Computed values

Within r²SCAN, Ag substituting for Zn (site 4 of 5) in 15R-ZnS (space group R3m) (1 in 15) is found to have a lattice parameter a of 3.812 angstrom, a cell parameter along the c axis of 47.15 angstrom, an average bond length at the dopant site (4 nearest neighbors) of 2.478 angstrom and a per-atom volume change ΔV/V$_0$ of 0.992 %.
Y2PdAuAl4 (space group Amm2) was studied in r²SCAN, where its lattice parameter a equals 6.829 angstrom, its length of lattice vector b equals 4.362 angstrom, its cell parameter along the c axis equals 10.26 angstrom, its crystal density equals 6.399 g/cm3, its mean NN distance equals 2.685 angstrom and its minimum nearest-neighbour distance equals 2.586 angstrom.
Cr substituting for Zn in ZnV2O6 (space group C2) (1 in 4) was studied in GGA-PBEsol (remark: doubtful: this method may have relaxed the cell to another structure than the given one), where its lattice parameter a equals 9.842 angstrom, its length of lattice vector b equals 3.592 angstrom, its cell parameter along the c axis equals 6.718 angstrom, its average bond length at the dopant site (4 nearest neighbors) equals 1.922 angstrom and its per-atom volume change ΔV/V$_0$ equals -1.433 %.
Within HSE, Ag$_2$CdSiSeTe$_3$ (space group Cm) is found to have a lattice parameter a of 8.695 angstrom, a length of lattice vector b of 8.809 angstrom, a cell parameter along the c axis of 7.603 angstrom, a crystal density of 5.634 g/cm3, a mean NN distance of 2.532 angstrom and a mean interatomic distance between cadmium and its 4 nearest neighbouring atoms of 2.838 angstrom.